{"compound": "SnGeSi6", "space_group": "R3m", "system": "neutral Ge monovacancy (VGe), 32-atom cell, μi = μi(pure element)", "method": "PET-OMat-S (machine-learned potential)", "defect formation energy [eV]": 2.28}
{"compound": "alpha-tungstic oxide", "space_group": "P4/nmm", "system": "neutral O monovacancy (VO) (next to 2 W), tungsten-rich, 32 atoms/cell", "method": "r2SCAN", "defect formation energy [eV]": 0.97}
{"compound": "HfO2", "space_group": "Pca21", "system": "neutral O vacancy (3-fold site), 24-atom cell, O-rich", "method": "SevenNet-0+D3(BJ) (machine-learned potential)", "defect formation energy [eV]": 7.41}
{"compound": "B2 ruthenium aluminide", "system": "neutral Al monovacancy (VAl), ruthenium-rich, 32 atoms/cell", "method": "PBE", "remark": "doubtful: it includes the strain energy of another functional's geometry", "defect formation energy [eV]": 2.88}
{"compound": "GeSi4", "space_group": "Imma", "system": "neutral Si-on-Ge antisite, 30-atom cell, Ge-rich", "method": "PBE", "defect formation energy [eV]": -0.09}
{"compound": "spinel cadmium indate", "space_group": "Fd-3m", "system": "neutral In monovacancy (VIn), 28-atom cell, μi = μi(pure element)", "method": "PBE", "defect formation energy [eV]": 8.27}
{"compound": "CaAgAs", "space_group": "P31m", "system": "neutral Ca vacancy, 27-atom cell, from the pure elements", "method": "PBE", "defect formation energy [eV]": 3.51}
{"compound": "Hf3ZrO8", "space_group": "Amm2", "system": "neutral O monovacancy (VO) (site 1 of 6), 24-atom cell, μi = μi(pure element)", "method": "PBEsol", "defect formation energy [eV]": 6.33}
{"compound": "PtTe2", "space_group": "P-3m1", "system": "neutral Te-on-Pt antisite, 27-atom cell, Te-rich", "method": "r2SCAN+D3(BJ)", "remark": "doubtful", "defect formation energy [eV]": 0.99}
{"compound": "boron antimonide (BSb)", "system": "neutral Sb monovacancy (VSb) in a sheet, boron-rich, 32 atoms/cell", "method": "PBEsol", "remark": "doubtful", "defect formation energy [eV]": 2.71}
{"compound": "AlInO3", "space_group": "R3c", "system": "neutral Al monovacancy (VAl), 40-atom cell, μi = μi(pure element)", "method": "r2SCAN+D3(BJ)-ATM", "defect formation energy [eV]": 13.26}
{"compound": "SnGe2S3", "space_group": "P3m1", "system": "neutral Ge vacancy (site 2 of 2), 24-atom cell, from the pure elements", "method": "PET-OMAD-S (machine-learned potential)", "defect formation energy [eV]": 0.28}
{"compound": "ZrTiSi2", "space_group": "Pmc2_1", "system": "neutral antisite Ti on the Zr sublattice (TiZr), 32-atom cell, μi = μi(pure element)", "method": "MACE-MPA-0 (machine-learned potential)", "defect formation energy [eV]": 0.40}
{"compound": "NaLiTaNbO6", "space_group": "R3", "system": "neutral Li monovacancy (VLi), 40-atom cell, μi = μi(pure element)", "method": "PBEsol", "defect formation energy [eV]": 5.48}
{"compound": "Mg2PtSi", "space_group": "P63/mmc", "system": "neutral Pt-on-Si antisite, 32-atom cell, from the pure elements", "method": "SCAN", "remark": "doubtful: it includes the strain energy of another functional's geometry", "defect formation energy [eV]": -0.34}
{"compound": "graphite (carbon)", "space_group": "P6_3/mmc", "system": "neutral F interstitial (F_i), 36-atom cell, μi = μi(pure element)", "method": "rVV10", "defect formation energy [eV]": 0.48}
{"compound": "Al5InGa2P6As2", "space_group": "P1", "system": "neutral Cu interstitial (Cu_i), 32-atom cell, μi = μi(pure element)", "method": "PET-OMat-S (machine-learned potential)", "defect formation energy [eV]": 1.44}
{"compound": "W2ReO9", "space_group": "Cmmm", "system": "neutral O monovacancy (VO) (site 2 of 4), 24-atom cell, μi = μi(pure element)", "method": "rSCAN", "remark": "doubtful: it includes the strain energy of another functional's geometry", "defect formation energy [eV]": 4.37}
{"compound": "calcium chloride (CaCl2)", "space_group": "Fm-3m", "system": "neutral Ca monovacancy (VCa), chlorine-rich, 24 atoms/cell", "method": "r2SCAN", "defect formation energy [eV]": 2.21}
{"compound": "Mg2Cd2S3Se", "space_group": "Cmmm", "system": "neutral Se monovacancy (VSe), 32-atom supercell at -1% (010) epitaxial strain ({001} in tetragonal indexing), pure-element chemical potentials", "method": "MACE-MPA-0 (machine-learned potential)", "defect formation energy [eV]": 2.51}
{"compound": "Sc3InN4", "space_group": "Fmmm", "system": "neutral In monovacancy (VIn), 32-atom cell, μi = μi(pure element)", "method": "AM05", "remark": "doubtful: it includes the strain energy of another functional's geometry", "defect formation energy [eV]": 4.94}
{"compound": "GaAl2PAs2", "space_group": "P3m1", "system": "neutral As vacancy (next to 4 Al), 24-atom cell, from the pure elements", "method": "MACE-MPA-0 (machine-learned potential)", "defect formation energy [eV]": 3.36}
{"compound": "Mo3ReS8", "space_group": "Pmm2", "system": "neutral S monovacancy (VS) (site 1 of 4), 24-atom cell, μi = μi(pure element)", "method": "MACE-MPA-0 (machine-learned potential)", "remark": "doubtful: it includes the strain energy of another functional's geometry", "defect formation energy [eV]": 2.28}
{"compound": "GaAlSb2", "space_group": "R3m", "system": "neutral antisite Sb on the Al sublattice (SbAl), 28-atom cell, μi = μi(pure element)", "method": "PBE", "defect formation energy [eV]": 1.67}
{"compound": "Mg2SnS3", "space_group": "Immm", "system": "neutral Sn monovacancy (VSn), 30-atom cell, μi = μi(pure element)", "method": "PBEsol", "defect formation energy [eV]": 0.17}
{"compound": "CdFeO2", "space_group": "R-3m", "system": "neutral Cd-on-Fe antisite, 28-atom cell, from the pure elements", "method": "PBEsol", "remark": "doubtful: it includes the strain energy of another functional's geometry", "defect formation energy [eV]": -0.72}
{"compound": "SnPb3SSe2Te", "space_group": "Pmmm", "system": "neutral Se monovacancy (VSe), 32-atom cell, μi = μi(pure element)", "method": "MACE-MPA-0 (machine-learned potential)", "defect formation energy [eV]": 2.08}
{"compound": "TiPtGe", "space_group": "R3m", "system": "neutral O interstitial (O_i), -0.5% biaxial (111) strain, 24-atom supercell, elemental reference states", "method": "r2SCAN", "defect formation energy [eV]": -0.26}
{"compound": "HfZrTiN3", "space_group": "P3m1", "system": "neutral Zr monovacancy (VZr), 24-atom cell, μi = μi(pure element)", "method": "SevenNet-l3i5 (machine-learned potential)", "defect formation energy [eV]": 2.72}
{"compound": "Sb2AsS2", "space_group": "C2/m", "system": "neutral As monovacancy (VAs), 30-atom cell, μi = μi(pure element)", "method": "optB88-vdW", "remark": "doubtful: it includes the strain energy of another functional's geometry", "defect formation energy [eV]": 1.42}
{"compound": "Ti3IrSi4", "space_group": "Pm", "system": "neutral Ti monovacancy (VTi) (site 1 of 3), 32-atom cell, μi = μi(pure element)", "method": "PBE", "defect formation energy [eV]": 1.86}
{"compound": "Ga4P2AsSb", "space_group": "R3m", "system": "neutral Ga monovacancy (VGa) (next to 3 P and 1 Sb), 32-atom cell, μi = μi(pure element)", "method": "r2SCAN", "remark": "doubtful: it includes the strain energy of another functional's geometry", "defect formation energy [eV]": 3.36}